Simulation summary

[r2SCAN+rVV10] Er(OH)₂Cl (1 0 0) surface (P2₁/m), terminated by O over H, from the bulk band edges (remark: 4f levels left out): ionization potential = 7.4 eV
[DFT-HSE06] Tl₂Zr₃OF₁₂ (011̄2) surface (R3̄m), terminated by 2 F over Zr, F, TlF₂ and 3 F, from the bulk band edges: ionization potential = 8.7 eV
[DFT-HSE06] Ba₃P₃N₇ (0 1 0) surface (P2/c), terminated by 2 Ba over N, from the bulk band edges: ionization potential = 2.5 eV
[r2SCAN+rVV10] Ba₄Si₂Te₅Se₃ (0 1 1) surface (P1), terminated by Ba over Te, from the bulk band edges: ionization potential = 4.1 eV
[r2SCAN+rVV10] botallackite (copper oxychloride), (0 0 1) slab, terminated by Cl over H, from the bulk band edges: ionization potential = 5.7 eV
[DFT-r2SCAN] tetragonal perovskite TiSnO₃ (2 1 0) surface (P4mm), terminated by half a layer of SnO over TiO₂, from the bulk band edges: ionization potential = 5.4 eV
[DFT-HSE06] Ag₂InGaTe₂Se₂ (1 1 0) surface (C2), terminated by Se over In, from the bulk band edges: ionization potential = 5.8 eV
[DFT-HSE06] gallium(III) selenide (1 0 1) surface (I4₁md), terminated by half a layer of Ga over Se, from the bulk band edges: ionization potential = 6.4 eV